Computed values

| formula | space group | system | theory | result | expt. |
|---|---|---|---|---|---|
| wadsleyite (Mg2SiO4) | - | - | LAK | calculated smallest direct gap 5.720 eV | Mg2SiO4 (forsterite, Pnma): band gap = 8.4 eV (single crystal) |
| InGa2Al3As6 | Cm | -1.5% biaxial strain in the (001) plane | PET-OMat-S+D3(BJ) (machine-learned potential) | energy relative to the unstrained cell 4.880 meV/atom; mean in-plane stress, positive in tension -2.272 GPa | - |